monoclinic AlPSe3 (C2/m) by r²SCAN+D3(BJ) -> mean distance from Se to its 2 nearest neighbours 2.401 Å
triclinic SeTe5 (P1) by PBEsol -> mean distance from Se to its 2 nearest neighbours 2.714 Å
monoclinic SSeSi2Te2 (Cm) by r²SCAN+D3(BJ) -> mean distance from Se to its 2 nearest neighbours 2.295 Å, mean distance from Te to its 2 nearest neighbours 2.502 Å
orthorhombic AuRbSSe (Pmc2_1) by r2SCAN -> mean distance from Se to its 2 nearest neighbours 2.475 Å
GaPOSe2S (P1) by r2SCAN -> mean distance from Se to its 2 nearest neighbours 2.303 Å
triclinic O2S5SeSi4 (P1) by r2SCAN -> mean distance from Se to its 2 nearest neighbours 2.264 Å
monoclinic AlGaSe3 (Cc) by HSE06 -> mean distance from Se to its 2 nearest neighbours 2.404 Å
triclinic GaGeKSSe3 (P1) by r2SCAN -> mean distance from Se to its 2 nearest neighbours 2.400 Å
monoclinic aluminium selenide (Cc) by HSE06 -> mean distance from Se to its 2 nearest neighbours 2.394 Å
triclinic Al2Ba2Ga2S3Se5 (P1) by r2SCAN -> mean distance from Se to its 2 nearest neighbours 2.409 Å
monoclinic O4S3SeTe4 (Cm) by r²SCAN+D3(BJ) -> mean distance from Se to its 2 nearest neighbours 2.636 Å, mean distance from S to its 2 nearest neighbours 2.504 Å
orthorhombic Al2Se2SrTe2 (Pnc2) by PBEsol -> mean distance from Se to its 2 nearest neighbours 2.419 Å
Cu2B2STe2Se (C2) by r2SCAN -> mean distance from Se to its 2 nearest neighbours 2.115 Å, mean distance from Te to its 2 nearest neighbours 2.282 Å
orthorhombic OSeSi (I2_12_12_1) by r2SCAN -> mean distance from Se to its 2 nearest neighbours 2.260 Å
triclinic Cs3Pd2RbSeTe3 (P1) by r2SCAN -> mean distance from Se to its 2 nearest neighbours 2.553 Å